Simulation summary

Compound  Symmetry  Theory  net spin moment [Bohr magnetons per atom]
tetragonal RaIr2Si2  I4/mmm  r²SCAN  0.0
orthorhombic ThTe3  Cmcm  rev-vdW-DF2  0.0
monoclinic Cu2ZrBr6  C2  r2SCAN+rVV10  0.0
monoclinic Tc3Al3Ge2Si  C2  r²SCAN  0.0
tetragonal SrAl6  P42/mnm  r²SCAN  0.0
tetragonal BiTh3O5  P4/nmm  r2SCAN+rVV10  0.0
hexagonal KZnSb  P63/mmc  GGA-PBE  0.0
cubic CaLuPd2  Fm-3m  GGA-PBE  0.0